Simulation summary

| compound | space group | case | method | remark | result |
|---|---|---|---|---|---|
| aqueous YCl2(H2O)-OY(OH)2(H2O) + F⁻ reaction (Y–O cleavage, Y2O3 cluster model) | - | microsolvated by 3 extra waters, 1 mol/L etchant, metal binds the entering ligand first | r2SCAN-D4/SMD//B3LYP-D4 | this method missed its lab check; includes the metal's uptake of water; the metal may hold too few waters; forms with a further bridge, which can be much lower, were left out | Gibbs energy of the intermediate relative to the separated reactants (with the bond whole and a new group other than water on the metal, 25 °C) -114.5 kJ/mol; Gibbs energy of the second transition state relative to the separated reactants (Y-O breaks and H transfer, 25 °C) -68.2 kJ/mol; Gibbs energy of the product complex relative to the separated reactants (25 °C) -81.3 kJ/mol |
| cleavage of the Y–O bond by H3PO4 in water for the Y(OH)F(H2O)-OY(OH)2(H2O) cluster model of Y2O3 | - | microsolvated by 3 extra waters, 1 mol/L etchant, metal binds the entering ligand first | ωB97M-V/C-PCM//B3LYP-D4 | this method missed its lab check; the vibrations don't confirm a saddle; the metal has fewer neighbors than in many solids, so may react far more easily than its film; the metal may hold too few waters; ωB97M-V's barriers on metals are below measured ones; forms with a further bridge, which can be much lower, were left out | Gibbs energy barrier at 25 °C (largest rise from the reactants or any minimum reached first) 69.3 kJ/mol; log10 of the Eyring rate per bond in s⁻¹ (25 °C, 1 mol/L of etchant) 0.6 |
| sapphire (Al2O3) | - | Ta interstitial, charge 0, spin 1/2, about C1 symmetry, nucleus: Al with 5 O at 1.79 to 2.05 Å, 2.31 Å from the atom with the most spin | DD-PBE0 on HSE06 geometries | the isotropic part lacks core polarization | isotropic ²⁷Al hyperfine coupling a -36.4 MHz; axial ²⁷Al hyperfine coupling b (A∥ = a + 2b) 0.62 MHz |
| chlorine ingress at the (110) face of rhodium | - | Cl coverage 1.6 nm⁻², inward, lowest-energy surface site → lowest-energy site at 2.15–4.3 Å depth | BEEF-vdW on rescaled rev-vdW-DF2 geometries | not checked against measurements; a lower route may have been missed | overall barrier (without zero-point energy) 7.55 eV |
| amorphous HfO2 bearing 6.7 OH groups per square nanometer | - | Si atom (in Br3Si; bonded to 3 Br, and to O of the surface) of reacted SiBr4 (split into Br3Si (on O) and Br (on Hf)), adsorbed at a surface density of 0.84 × 10¹⁴ per cm² | r2SCAN ΔSCF on r2SCAN+rVV10 geometries | not checked against measurements; one small patch, and a learned potential made the glass; other products may be lower | core-level Si 2p3/2 binding-energy shift (relative to Si bonded to 4 Br in gaseous SiBr4) -2.45 eV; initial-state part of the Si 2p3/2 shift (relative to Si bonded to 4 Br in gaseous SiBr4) -1.82 eV; final-state (screening) part of the Si 2p3/2 shift (relative to Si bonded to 4 Br in gaseous SiBr4) -0.63 eV |
| hexagonal Ta5N6 | P63/mcm, no. 193 | Zr interstitial migration | r2SCAN | not checked against measurements; the ideal crystal is unstable in this method | energy of the true interstitial above the lowest form, where it takes a host atom's site 0.24 eV |
| gaseous Ta((CH3)3CN)(N(CH3)2)2I | - | - | ωB97X-D3(BJ) | - | dipole moment 3.26 D |
| 3C-SiC | F-43m, no. 216 | Ag substitutional on Si, 3C polytype, charge 0, spin 3/2, about Td symmetry, nucleus: Si with 4 C at 1.88 to 1.89 Å, 5.34 Å from the atom with the most spin, mean of 12 alike | DD-PBE0 on HSE06 geometries | - | net spin on the atom (in its Voronoi cell) -0.001 electrons |
| PH3 on vicinal-silanol-terminated α-quartz SiO2(10-10) (7.6 silanols per nm²) | - | molecular adsorption, coverage 0.76 nm⁻² | r2SCAN+rVV10 | - | deformation energy of the surface 0.12 eV; deformation energy of the adsorbate 0.02 eV; interaction energy of the deformed adsorbate and surface -0.46 eV; nonlocal dispersion term of the adsorption energy -0.13 eV; zero-point energy change on adsorption 0.05 eV; highest harmonic wavenumber of the adsorbate 2448 cm-1 |
| amorphous In-Ga-Zn oxide (In:Ga:Zn = 3:2:1) | - | O atom (neighbours Ga at 1.86 Å (which has 4 O), In at 2.24 Å (5 O), In at 2.26 Å (7 O), In at 2.32 Å (5 O)), defect-free, quenched sample 6, 1 eV broadening, energy scale calibrated to ZnO's measured peak | LAK with a full core hole on r2SCAN geometries | not checked against measurements; a learned potential made the glass | peak cross-section of the O K-edge absorption (1st of 3 peaks) 1.01 Mb; peak cross-section of the O K-edge absorption (2nd of 3 peaks) 0.65 Mb; peak cross-section of the O K-edge absorption (3rd of 3 peaks) 0.74 Mb |
| bare NiSi(010), in the setting Pnma, whose b is the shortest axis | - | Sn atom (in C6H18N3Sn; bonded to 3 N, and to Ni of the surface) of reacted Sn(NMe2)4 (split into C6H18N3Sn (on Ni and Si) and C2H6N (on Si)), coverage 0.44 per nm² | RPBE ΔSCF on r2SCAN+rVV10 geometries | its lab check passed, but had no case like this; the thin slab distorts; the surface is metastable, as it has a lower form; its calibration, in a metal, may not carry over; other products may be lower | core-level Sn 3d5/2 binding energy (from the Fermi level, calibrated to one measured line) 486.01 eV |
| amorphous In-Ga mixed oxide with a molar In-to-Ga ratio of 1:1 | - | In atom (bonded to 5 O; 3.41 Å from the defect) at an O vacancy holding one H (charge -1; as H on metal; the missing O was bonded to 2 In and 1 Ga; nearest metals Ga at 1.9 Å, In at 2.3 Å, In at 2.5 Å, In at 3.6 Å and Ga at 3.7 Å) | r2SCAN | not checked against measurements; a learned potential made the glass; it may ionize in a larger cell; metals trap two of the electrons, and in HSE06 such forms are almost never as stable as charge +1; without the cell's charged background, about 0.2 eV higher per unit of positive charge; with the core hole its sign may differ | initial-state In 1s binding-energy shift (relative to its element's mean in the defect-free film) -0.22 eV; initial-state In 1s binding-energy shift (relative to the same atom without the defect) -0.18 eV |
| cubic InP | F-43m, no. 216 | N_P at the P core of the 30° Shockley partial dislocation, Burgers vector 1/6⟨112⟩, line along ⟨110⟩, glide plane (111), core structure: glide set, with its core atoms paired along the line, one defect per 16.7 Å of line | r2SCAN | - | distance from N to its nearest atom (at the core, charge 0) 2.21 Å; Löwdin charge of N (at the core, charge 0) -0.82 e; distance of its best site from the core's centre (charge 0) 4.0 Å; excess Voronoi volume of its best site in the clean core (charge 0) -5.0 % |
| Al(CH3)2Cl* dissociation to Al(CH3)2* and Cl* on the Al/Ni-terminated NiAl(110) surface at a preadsorbed CO coverage of 8.5 nm⁻² | - | in-plane cell area 0.94 nm² | optB88-vdW//rev-vdW-DF2 | the same calculation in rev-vdW-DF2 missed its lab check on clean surfaces' barriers; the saddle has no imaginary mode on a rigid slab | activation barrier from the adsorbed reactant 0.34 eV |
| otherwise H-covered InN(0001) | - | reaction OH* + H* → H2O(g) (recombinative desorption) at two neighbouring top atoms (In-OH and In-H), H on three top atoms in four, 1.30 nm² cell | r2SCAN+rVV10 | the surface rearranged as it relaxed | zero-point correction to the activation barrier -0.07 eV; zero-point correction to the reaction energy (to the separated products) 0.03 eV |
| initially clean Au(100) after adsorption of 3.0 Cl atoms per nm² | - | reaction Cl(g) → Cl(surface), surface area of 1.34 nm² per cell | rev-vdW-DF2//r2SCAN+rVV10 | r2SCAN+rVV10 missed its lab check | mean reaction energy (from zero up to this coverage) -2.72 eV |
| surface obtained from hydroxylated MgO(111) (13.1 bridging OH per nm²) by 13.1 OH-to-Cl substitutions per nm² | - | surface area of 0.92 nm² per cell | r2SCAN+rVV10 | a rebuilt layer, which a real surface needn't reach | shift of the vacuum level from the unmodified surface (against the potential deep in the slab) 4.25 eV |
| CHCHCHCHC adsorbed on the Pt(111) surface | - | - | rev-vdW-DF2 | - | net Bader charge on the adsorbate -0.16 e; work function change on adsorption (one adsorbate per 1.29 nm²) -0.89 eV; highest harmonic wavenumber of the adsorbate 3070 cm-1 |
| interstitial H atom near the interface of In0.5Ga0.5P strained in-plane to GaAs(001) | - | 5.3 Å into In0.5Ga0.5P off interface 1, relaxed to 1 P bond(s) at charge +1 and to 1 Ga bond(s) at charge -1 | HSE06 | one site in one model; shallow levels aren't counted; its depth differs with its charge | stable charge with the Fermi level at the VBM of GaAs 1 e; stable charge with the Fermi level at the CBM of GaAs -1 e |
| bare (111)-oriented silver surface | - | ordered monolayer of the phosphonic acid C12H24F3O3P (R-PO(OH)2 → RPO3H* + ½ H2, R = 12,12,12-trifluorododecyl) | optB88-vdW on rev-vdW-DF2 geometries | this kind of calculation missed its lab check | packing density with the lowest energy per molecule (out of 3.47, 3.97 and 4.63) 3.97 molecules/nm² |
| Re atom occupying an Ti site in amorphous Ti38B25N37 | - | averaged over the different sites | r2SCAN | not checked against measurements; a learned potential made the glass; sites were chosen for an easy hop of the host's atom | binding energy to a neighbouring Ti vacancy (positive if they attract) -0.17 eV |
| amorphous In-Ga-Zn-O (In:Ga:Zn = 1:1:4) | - | nearest metal to an H on metal at an O vacancy holding two H (charge 0) | HSE06 on r2SCAN geometries | such values missed their lab check; a learned potential made the glass; some sites include a lasting rearrangement of the glass | size of the quadrupole coupling C_Q of ⁷¹Ga (highest of 4 sites where that is Ga) 19.7 MHz; scatter (1σ) of the size of the quadrupole coupling C_Q of ⁷¹Ga (over 4 sites where that is Ga) 6.1 MHz |
| amorphous In-Ga mixed oxide with a molar In-to-Ga ratio of 1:2 | - | Ga atom (with a share of the trapped electrons; neighbours O at 1.88, 1.96 and 2.00 Å; nearest metal In at 2.77 Å; 1.57 Å from the defect) at an O vacancy holding one H (charge -1; as H on metal; the missing O was bonded to 3 Ga; nearest metals Ga at 1.6 Å, In at 2.2 Å, Ga at 2.3 Å, Ga at 2.9 Å and Ga at 3.4 Å) | LAK ΔSCF on r2SCAN geometries | not checked against measurements; a learned potential made the glass; metals trap two of the electrons, and in HSE06 such forms are almost never as stable as charge +1; without the cell's charged background, about 0.2 eV higher per unit of positive charge | core-level Ga 2p binding-energy shift (relative to its element's mean in the defect-free film) -0.69 eV |
| gaseous V(SMe)4 | - | name: tetrakis(methanethiolato)vanadium | ωB97M-V//ωB97X-D3(BJ) | not checked against measurements; far from the other functionals | adiabatic electron affinity 2.60 eV; anion vertical detachment energy 2.90 eV |
| shorted MIM capacitor with Rh(110) electrodes and a tetragonal (P42/nmc) Hf0.5Zr0.5O2(100) dielectric | - | 8 cation planes thick, ordered alloy, clamped to the polar phase's lattice, pseudocubic indices, fourfold axis in the plane along the polar phase's long axis, fcc Rh strained to fit the film, abrupt single-domain model | RPBE on r2SCAN+rVV10 geometries | not checked against measurements; the film didn't stay uniform, so its phase and any polarization are only the starting ones | energy relative to the same capacitor with a polar film 33 meV per formula unit |
| gaseous SnF4(OMe2) | - | name: (dimethyl ether)tetrafluorotin | G0W0@ωB97X-D3(BJ)//ωB97X-D3(BJ) | not checked against measurements | binding energy of occupied level 8 (counted from the highest, with levels of like energy grouped) 15.6 eV; binding energy of occupied level 9 (counted from the highest, with levels of like energy grouped) 15.8 eV; binding energy of occupied level 10 (counted from the highest, with levels of like energy grouped) 16.3 eV; binding energy of occupied level 11 (counted from the highest, with levels of like energy grouped) 18.0 eV; binding energy of occupied level 12 (counted from the highest, with levels of like energy grouped) 18.0 eV; binding energy of occupied level 13 (counted from the highest, with levels of like energy grouped) 18.1 eV |
| one additional F atom incorporated in an amorphous Ta4N matrix | - | single-cell value, strongest binding site, Ta neighbor distances 2.06/2.16/2.19 Å, w/o ZPE | r2SCAN | not checked against measurements; a most stable site has a host atom moved to another place, and a lower one may have been missed; a learned potential made the glass | solution energy at the most stable site (per atom, from F2 gas) -3.12 eV |
| initially bare rutile GeO2(110), after replacing 1.9 O per nm² by S | - | surface area of 1.07 nm² per cell | rev-vdW-DF2//r2SCAN+rVV10 | sensitive to the slab's thickness | shift of the vacuum level from the unmodified surface (against the potential deep in the slab) -0.08 eV |
| Si2N2O/Si(001) interface | - | O vacancy (charge 0; 0.5 Å into the amorphous Si2N2O from the interface; nearest its centre are Si at 1.3 Å, Si at 1.3 Å and O at 2.0 Å) in a stack | PBEsol on HSE06 geometries | atoms' shifts narrowly missed their lab check; one small model of the interface | initial-state Si 2p binding-energy shift caused by the defect (one atom 1.3 Å from the defect's centre, the lower in value of 2 sorts there) -0.26 eV; initial-state Si 2p binding-energy shift caused by the defect (one atom 1.3 Å from the defect's centre, the higher in value of 2 sorts there) 0.02 eV; initial-state O 1s binding-energy shift caused by the defect (one atom 2.0 Å from the defect's centre) 0.08 eV; initial-state N 1s binding-energy shift caused by the defect (one atom 2.4 Å from the defect's centre) 0.24 eV; initial-state N 1s binding-energy shift caused by the defect (one atom 2.5 Å from the defect's centre) 0.22 eV; initial-state N 1s binding-energy shift caused by the defect (one atom 2.8 Å from the defect's centre) 0.05 eV |
| amorphous Ga-Zn mixed oxide with a molar Ga-to-Zn ratio of 1:1 | - | Ga atom (bonded to 4 O at 1.80 to 1.86 Å), pristine structure from quench run 5 | r2SCAN | such values missed their lab check; a learned potential made the glass | quadrupole coupling C_Q of ⁷¹Ga -9.7 MHz; field-gradient asymmetry η 0.21 |
| a regular O atom near the interface of amorphous SiO2 on rutile SnO2(101) | - | 0.8 Å into the amorphous SiO2 from interface 1, total charge +1, reaction: O-H → H on another O, sought towards the channel's middle | r2SCAN | one path at one site in one model; not checked against measurements | reaction energy (final less initial state) 0.73 eV |
| cubic RuSi | Pm-3m, no. 221 | Au diffusion by exchange with a vacancy, substituting for Si, as a complex with a vacant Si site | r2SCAN | - | Bader charge of Au (in the lowest state) -0.44 e; magnetic moment of Au (in the lowest state) 0 μB; relaxation volume (in the lowest state) 1.7 Å³; shortest Au-Ru distance (in the lowest state) 2.60 Å; shortest Au-Si distance (in the lowest state) 2.91 Å |